Simulation summary

crystal; case; method; remark; reaction energy ΔE per +/− charge pair deposited on the surfaces of the adsorbate-free slab, with NH3 as reactant (negative if downhill) [eV]
vacuum-separated ZrO2 (011) slab containing 8 cation planes and constructed from the non-centrosymmetric orthorhombic structure (space group Pca2_1); polar axis c, with 1 × (NH2⁻ added on the positive face and H⁺ added on the negative face) per 38 Å² cell; PBEsol on r2SCAN+rVV10 geometries; "not checked against measurements; rough, as the bare film leaves this phase"; 0.020
vacuum-separated Hf0.5Zr0.5O2 (001) slab containing 6 cation planes and constructed from the non-centrosymmetric orthorhombic structure (space group Pca2_1); polar axis c, Hf and Zr in alternate planes, with 1 × (NH2⁻ added on the positive face and H⁺ added on the negative face) per 26 Å² cell; LDA on r2SCAN+rVV10 geometries; "not checked against measurements; rough, as the bare film leaves this phase"; -1.413